According to r²SCAN-L, Ni3In2 (P-3m1, trigonal) has a mean atomic volume of 15.8 Å^3/atom.
At the MACE-MPA-0 (machine-learned potential) level, Mn2SeTe (P3m1) (remark: not the ground state) shows a K0 of 39 GPa.
According to r2SCAN meta-GGA, Ag3Ru4 (R-3m) (+1% biaxial strain in the (0001) plane) has a calculated Eg of 0.00 eV.
According to r2SCAN meta-GGA, Nb2V3N5 (P-6m2, hexagonal) has a calculated density of 7.131 g/cc, a mean nearest-neighbor separation of 2.111 Å, an a-axis lattice constant of 2.834 Å, a c lattice constant of 13.68 Å and a ⟨d⟩ from the V site to its 6 NNs of 2.089 Å.
At the r2SCAN meta-GGA level, Ti3Ni2Si3Ge (Cm, monoclinic) shows a mean atomic volume of 13.8 Å^3/atom.
At the r2SCAN meta-GGA level, MgPt2 (Fd-3m) shows a mean atomic volume of 17.2 Å^3/atom.
At the PBEsol+SOC level, WGaI6 (F-43m, cubic) shows a density of states N(E) averaged over approximately EF ± 0.2 eV of 0.776 states/eV per atom.
According to r2SCAN meta-GGA, Ba2PtNi3 (R-3m, rhombohedral) (uniaxially strained by +2% along [0001]) has a mean transverse normal strain of -0.720 %.
At the PBEsol+DMFT level, ZnCoAl4O8 (F-43m) shows a maximum dynamically screened moment of a d shell in the paramagnetic state of 2.867 μB and a max. d-shell μ_inst of 2.890 μB.
At the DFT (PBEsol) level, Cu3Mg (Pm-3m) (on the lattice of Cu3Ag) shows a K0 of 116 GPa.
According to HSE06 hybrid DFT, YZnSn (P63/mmc) (+0.5% biaxial strain in the (0001) plane) has a mean atomic volume of 22.6 Å^3/atom.
According to r2SCAN meta-GGA, GeBi2Se4 (I-4m2, tetragonal) has a calculated density of 6.915 g/cc, a mean nearest-neighbor separation of 2.854 Å, an a-axis lattice constant of 5.820 Å, a c lattice constant of 11.43 Å and an average distance from the Se site to the atoms in its nearest-neighbour shell of 2.901 Å.